Calculated properties

When Sr replacing La (Sr_La) in Ca-La-Pd compound Ca₃LaPd₄ (space group P4/mmm, tetragonal) (substituted fraction x = 1/4) is calculated with r²SCAN, the energy of substitution is 0.52 eV.
When a neutral As-on-Ga antisite defect (As_Ga) (site 2 of 5) in Ga₅InAs₄Sb₂ (space group P3m1, trigonal) (36-atom simulation cell) is calculated with r²SCAN, the mean outward relaxation of the nearest neighbours around the defect is 0.124 Å and the maximum host-atom displacement is 0.242 Å.
When the (11-20) surface of Al2NP (space group R3m) (3.5 Å film) is calculated with PBEsol, the VBM depth below vacuum is 5.92 eV.
When a neutral Cu vacancy defect (Vac_Cu) in La-Au-Cu compound La₂AuCu₂ (space group P4/mbm, tetragonal) (30-atom simulation cell) is calculated with HSE06, the density of states within about 0.4 eV of the Fermi energy is 0.654 states/eV per atom.
When Tl replacing Al (Tl_Al) in 2H delafossite AlAgO₂ (substituted fraction x = 1/8) is calculated with OFR2 (remark: doubtful: it includes the strain energy of another functional's geometry), the energy of substitution is 7.88 eV.
We ran HISS on Ge substituting for Ga (next to 2 Co and 3 Ga) in LaCoGa6 (space group P4/mmm) (1 in 24) and found that its density of states within about 0.4 eV of the Fermi energy is 0.238 states/eV per atom.
We ran r²SCAN on a neutral Mo-on-Ni antisite defect (Mo_Ni) in Mo-Pt-Ni compound MoPtNi₄ (space group F4̄3m, cubic) (24-atom cell, μ_i = μ_i(pure element)) and found that its energy of formation is 0.82 eV.
We ran PBEsol+DMFT on the (110) surface of RhCo4Ga5 (space group P4/mmm) (6.1 Å film) and found that its largest lasting magnetic moment of any d shell in the paramagnetic regime is 0.362 Bohr magnetons, its highest instantaneous on-site magnetic moment of the d electrons is 1.450 Bohr magnetons and its quasiparticle mass renormalisation is 1.637.
When the (311) facet of L12 Pd₃Ti (film 7.0 angstroms in thickness) is calculated with MVS, the WF is 4.34 eV.
We ran HSE06 on a neutral As vacancy defect (Vac_As) (site 3 of 4) in indium gallium arsenide InGa₂As₃ (space group P1, triclinic) (36-atom cell, μ_i = μ_i(pure element)) (remark: doubtful: it includes the strain energy of another functional's geometry) and found that its energy of formation is 3.42 eV.
When the yttrium boride YB₄ (space group P4/mbm, tetragonal) is calculated with rev-vdW-DF2, the density of states within about 0.4 eV of the Fermi energy is 0.116 states/eV per atom.
When neutral F in an interstitial position (Fᵢ) in Si₃C₂Ge (space group P4̄m2, tetragonal) (48-atom simulation cell) is calculated with r²SCAN, the density of states within about 0.4 eV of the Fermi energy is 0.152 states/eV per atom.
We ran PET-OMAD-S (machine-learned potential) on BiMg₂Ba₂SbH₂ (space group P2₁/m, monoclinic) and found that its incompressibility is 31 GPa.
When the (100) facet of cerium cobalt germanide CeCo₂Ge₂ (space group I4/mmm, tetragonal) (film 4.0 angstroms in thickness) is calculated with r²SCAN (remark: doubtful: it includes the strain energy of another functional's geometry), the surface formation energy is 1.41 J/m^2.
We ran r²SCAN on the (010) facet of titanium vanadium silicide Ti₂VSi₃ (space group Amm2, orthorhombic) (film 9.3 angstroms in thickness) and found that its WF is 4.43 eV.
We ran rev-vdW-DF2 on the Ba-Sr-Pd compound Ba₂SrPd (space group Immm, orthorhombic) (remark: doubtful) and found that its avg. Fermi velocity v_F is 3.061 10⁵ m/s.
We ran r²SCAN on the (001) facet of Mn-Fe compound Mn₂Fe₅ (space group P1̄, triclinic) (film 12.3 angstroms in thickness) and found that its surface formation energy is 2.03 J/m^2.
When WFr₂OCl₅ (space group I4mm, tetragonal) is calculated with r2SCAN+rVV10, the computed band gap is 0.00 eV.
We ran HSEsol on the (110) surface of CsK2Sb (space group Fm-3m) (9.1 Å film) and found that its computed band gap is 0.53 eV. In experiments on CsK2Sb (cubic, Fm-3m), the band gap is 1.0 eV (p-type photocathode).
We ran PBEsol on the (110) facet of Ti-Ta-In compound Ti₃TaIn₂ (space group P4/mmm, tetragonal) (film 9.3 angstroms in thickness) and found that its density of states within about 0.2 eV of the Fermi energy is 1.389 states/eV per atom.
We ran rev-vdW-DF2 on a neutral Se vacancy (site 4 of 5) in NbW3S3Se5 (space group Pm) (24-atom cell) (remark: doubtful: the average over energy may be far from the value at the Fermi level itself, and can even change the other way) and found that its density of states within about 0.4 eV of the Fermi energy is 0.204 states/eV per atom.
When the barium bismuth sulfide Ba₄Bi₂S (space group C2/m, monoclinic) is calculated with PET-OMat-S+D3(BJ) (machine-learned potential), the incompressibility is 26 GPa.
When a neutral Si vacancy defect (Vac_Si) (site 6 of 6) in SiSn (space group Pmm2, orthorhombic) (silicon-rich, 24 atoms/cell) is calculated with optB86b-vdW (remark: doubtful: it includes the strain energy of another functional's geometry), the energy of formation is 2.63 eV.
When NbIr3 (space group Pm-3m) is calculated with LDA+SOC, the density of states within about 0.4 eV of the Fermi energy is 0.462 states/eV per atom.